DFT-r2SCAN run on amorphous InGaZnO4 of low density (4.75 g/cm³), O atom (bonded to 1 In, 1 Ga and 1 Zn; 2.69 Å from the defect) at interstitial H (charge -1; as a hydroxyl; nearest metals Ga at 2.4 Å, In at 2.5 Å, In at 2.6 Å, In at 2.8 Å and Ga at 3.0 Å) (remark: not checked against measurements; a learned potential made the glass; it may ionize in a larger cell; metals trap two of the electrons, and in HSE06 such forms are almost never as stable as charge +1; without the cell's charged background, about 0.2 eV higher per unit of positive charge; with the core hole its sign may differ) finished: initial-state O 1s core-level binding energy shift relative to the O average in the defect-free film = -0.20 eV, initial-state chemical shift of the O 1s XPS binding energy from the same atom's defect-free value = -0.32 eV